Calculated properties

At the HSE06 ΔSCF on r2SCAN+rVV10 geometries level, an N atom (in C4H13N2OSn; bonded to 2 C and Sn) of the adsorbed product of the step O-Sn(NMe2)3* + H2O → O-Sn(NMe2)2(OH)* + HNMe2 (earlier: Sn(NMe2)4 binds at O-H and loses NMe2 as HNMe2) on hydroxylated monoclinic HfO2 (-111) facet with 2.3 terminal OH and 2.3 μ-OH groups per nm² (coverage 0.76 per nm²) (remark: not checked against measurements; the product may have lower forms) shows a core-level N 1s binding-energy shift (relative to N bonded to 2 C and Sn in gaseous Sn(NMe2)4) of -0.11 eV.
At the RPBE ΔSCF on r2SCAN+rVV10 geometries level, a Cl atom (bonded to Nb, and to Ir of the surface; one of 4 alike) of intact adsorbed NbCl5 on adsorbate-free Ir(111) (coverage 0.98 per nm²) (remark: not checked against measurements) shows a core-level Cl 2p3/2 binding-energy shift (relative to Cl bonded to Nb in gaseous NbCl5, a mean over 5 such atoms, after adding the adsorbate-free surface's work function) of -2.18 eV.
At the G0W0@ωB97X-D3(BJ)//ωB97X-D3(BJ) level, gaseous ZnEt2(NHMe2) (name: (dimethylamine)diethylzinc) (remark: not checked against measurements) shows a binding energy of occupied level 2 (counted from the highest, with levels of like energy grouped) of 8.9 eV, a binding energy of occupied level 3 (counted from the highest, with levels of like energy grouped) of 11.2 eV, a binding energy of occupied level 4 (counted from the highest, with levels of like energy grouped) of 11.5 eV, a binding energy of occupied level 5 (counted from the highest, with levels of like energy grouped) of 11.8 eV, a binding energy of occupied level 6 (counted from the highest, with levels of like energy grouped) of 11.9 eV and a binding energy of occupied level 7 (counted from the highest, with levels of like energy grouped) of 12.2 eV.
At the ωB97M-V//r2SCAN+rVV10 level, the reaction BaCl* + F* + SiCl4(g) → BaCl2* + SiFCl3(g) at a top Ba atom (originally bonded to 7 F) on BaF2(111) (1.48 nm² cell) (remark: not checked against measurements) shows a reaction energy of the ligand's uptake of -0.75 eV.
According to RPBE//rev-vdW-DF2, MoH2(EtCp)2 adsorbed on Mo(110) precovered with 9.1 H per nm² (1.75 nm² cell) (remark: the same calculation in rev-vdW-DF2 missed its lab check on clean surfaces; an adsorbate's ring lies on the surface, and has nearly left its metal; it may split as it lands) has a change in adsorption energy from the clean surface (positive if weaker) of 0.48 eV.
According to HSE06, a substitutional Mg impurity at the Si site paired with a substitutional Be impurity at the Si site in 4H-SiC (space group P6_3mc) (4H polytype, charge -1, spin 1/2, on the hexagonal site of Si and the hexagonal site of Si, about C1 symmetry, nucleus: Mg with 4 C at 2.06 to 2.19 Å, part of the defect, 2.17 Å from the atom with the most spin) (remark: may be spin-contaminated; the isotropic part lacks core polarization) has an isotropic ²⁵Mg hyperfine coupling a of 7.42 MHz and an axial ²⁵Mg hyperfine coupling b (A∥ = a + 2b) of 2.64 MHz.
According to PBEsol on r2SCAN+rVV10 geometries, a short-circuited Mo(110)/wurtzite Al0.67Sc0.33N(0001)/Mo(110) capacitor (8 cation planes thick, ordered alloy with zigzag chains of the rarer cation, bcc Mo strained to fit the film, abrupt single-domain model, with Ta in place of the metal of the electrode's first plane at its top interface, polarized away from the top interface) (remark: not checked against measurements) has a shift of the top interface's electron barrier from the unmodified interface's of -0.26 eV.
At the HSE06 ΔSCF on r2SCAN+rVV10 geometries level, a C atom (in CH3; bonded to 3 H, and to Ga of the surface) of the adsorbed product of the step AlMe3 → AlMe2* + Me* on clean GaAs(110) (coverage 0.74 per nm²) (remark: not checked against measurements; the product may have lower forms) shows a core-level C 1s binding-energy shift (relative to C bonded to 3 H and Al in gaseous AlMe3) of -1.55 eV.